Simulation summary

| formula | case | functional | remark | thermochemical threshold energy at 0 K [eV] |
|---|---|---|---|---|
| gas-phase dissociative electron attachment e⁻ + HiPr-fmd → iPr-fmd + H⁻ | parent molecule: N,N'-diisopropylformamidine | B2GP-PLYP-D3(BJ)//ωB97X-D3(BJ) | not checked against measurements | 3.61 |